Compound	Case	Theory	Remark	Energy of the final state relative to the neutral passivated site alone and HCl in the gas [eV]
trivalent silicon center bonded to one Si and two O atoms near the interface in SiO₂-covered Si₀.₇₅Ge₀.₂₅(110) strained to match Si	1.4 Å into the amorphous SiO2 from interface 1, total charge 0, reaction: Si-H + HCl → Si-Cl + H2	HSE06 hybrid DFT	one path at one site in one model; the products have a lower arrangement; not checked against measurements	0.25